Computed values

Task: estimate the DFT-r2SCAN result for Sr<sub>2</sub>PbS<sub>4</sub> (space group P2<sub>1</sub>/m).
Answer: mean distance from the Pb site to its 4 nearest neighbours 2.473 Å

Task: estimate the DFT-HSE06 result for PbZn5S4Te2 (space group Cm).
Answer: mean distance from the Pb site to its 4 nearest neighbours 2.805 Å